First-principles data

| formula | space group | case | functional | result |
|---|---|---|---|---|
| Pb4S2SeTe | P4mm | - | r²SCAN | m_h* (harmonic average over directions) 0.346 m_0 |
| PRbSn | R3m | - | LDA | formation energy -0.4 eV atom⁻¹ |
| BaI6K2Sn | R3 | - | MACE-MPA-0 (machine-learned potential) | mean atomic volume 51 A^3/atom |
| LaLiMgPd2 | I-4m2 | uniaxial strain ∥ [100]: -0.8% | vdW-DF-cx | density of states N(E) averaged over approximately E_F ± 0.2 eV 0.485 states/eV per atom; strain energy E_s 0.268 meV atom⁻¹; tension-positive uniaxial stress -0.486 GPa |